Formula, Space group, Functional, Largest atomic moment [μB], Magnetisation [T], Size of the spin polarisation at Fermi level [%], Lead of parallel spins over the best other order [meV per magnetic atom]
Mn2VTe5, C2/c, r²SCAN+rVV10, 4.12, 0.62, 100, 42